HSE run on beta-Si3N4, Sn_Si defect, charge-neutral (remark: its small supercell probably lowers the symmetry) finished: Sn–N interatomic distance (3 closest N neighbours) = 1.96 angstrom, Sn–N bond-stretching force constant (3 nearest N neighbours) = 18.4 eV/Å², 4th shortest Sn–N interatomic distance = 1.98 angstrom, k_stretch(Sn–N) for the 4th nearest N = 17.0 eV/Å²
GGA-PBEsol run on wurtzite InN (P63mc), Sn on In's site, charge +1 finished: Sn–N interatomic distance (4 closest N neighbours) = 2.09 angstrom